compound; space group; case; theory; remark; result
ScZrFeNi; P4mm; -; r²SCAN+SOC; -; "local orbital moment on Zr for spin quantisation along the c axis -0.011 μB; local orbital moment on Fe for spin quantisation along the c axis 0.025 μB; local orbital moment on Ni for spin quantisation along the c axis 0.008 μB; local orbital moment on Zr for spin quantisation along the a axis -0.009 μB"
YCuS2; P2/m; -; r²SCAN; -; h⁺ polaron eff. mass 1.0 mₑ
AuSbSe; Cm; recoil-free γ-ray resonance absorption by gold-197; r²SCAN+rVV10; -; "QS(Au) 2.86 mm/s; EFG tensor eigenvalue Vzz for Au 27.0 ×10²¹ V/m²; Au-site field-gradient asymmetry parameter 0.01"
K3NpSb2Te6; C2/m; -; r²SCAN+rVV10; -; energy above hull (E_hull) 6 meV/atom
Sr7Hf(BO3)6; R-3; antisite Sr on the Hf sublattice (SrHf); r²SCAN with HSE06 band edges; further charges may be stable; "no-phonon line energy for electron trapping by the defect in charge state -1 4.04 eV; Franck–Condon relaxation energy on electron trapping by the -1 charge state 1.16 eV; classical barrier height Eb for radiationless electron capture at defect charge -1 1.78 eV; peak photon energy emitted if electron capture by the -1 charge state is radiative 2.88 eV"
FeNi4Pt; Cmmm; -; r²SCAN+SOC; -; "orbital magnetic moment of iron with spins along the b axis 0.069 μB; orbital magnetic moment of platinum with spins along the b axis 0.088 μB; local orbital moment on Fe for spin quantisation along the c axis 0.060 μB; local orbital moment on Pt for spin quantisation along the c axis 0.096 μB"
Sr2InTaO6; P21/c; Ta vacancy; HSE06; -; "(3+/2+) charge transition level above the VBM 1.13 eV; (3+/2+) charge transition level below the CBM 4.71 eV"
CuAu2Sn4; C2/m; -; r²SCAN; -; "absolute value of the nuclear quadrupole coupling constant of gold 53.1 MHz; Au NQR frequency ν_NQR (highest line) 26.6 MHz"
Li4Ba3Sn8; C2/m; conduction electrons; HSE06+SOC; -; largest ratio of power factor to scattering time at 300 K 7.6 ×10¹⁰ W/(m K² s)
a-Fe76Si13B11; -; -; r²SCAN; a learned potential made the glass; elastic modulus (E) 154.907 GPa
C44H28LiN4; P-1; -; r²SCAN+rVV10; -; "energy above hull (E_hull) 206 meV/atom; cohesive energy 5.48 eV atom⁻¹; ρ_calc 1.38 g cm⁻³"
Mg2IrH5; I4mm; -; r²SCAN; -; "EFG tensor eigenvalue Vzz for Ir -4.91 ×10²¹ V/m²; Ir-site field-gradient asymmetry parameter 0.00"